With HSE06 ΔSCF, we obtain for a Si atom (bonded to 3 Si at 2.35 to 2.46 Å; 2.4 Å from the defect's centre; 2.5 Å into the Si from the interface) at a Si vacancy with added 2 H (charge 0; 3.4 Å into the Si from the interface) in a stack of structural model 3 of SiO2 on (001)-oriented Si (remark: atoms' shifts narrowly missed their lab check; one small model of the interface; the frozen core made Si's shifts 12% too large in test molecules) a XPS binding-energy shift of Si 2p from the same atom's defect-free value of 0.15 eV.
Calculations on a Si atom (bonded to 1 O at 1.66 Å and 2 C at 1.88 Å; 1.8 Å from the defect's centre; 0.9 Å into the 4H-SiC from the interface at the Si face (0001) of 4H-SiC) at a C vacancy (charge 0; 1.3 Å into the 4H-SiC from the interface at the Si face (0001) of 4H-SiC) in a stack of SiO2 on the {0001} faces of 4H-SiC with HSE06 ΔSCF (remark: atoms' shifts narrowly missed their lab check; one small model of the interface; atoms move off their sites; the frozen core made Si's shifts 12% too large in test molecules) yield a XPS binding-energy shift of Si 2p from the same atom's defect-free value of -0.23 eV.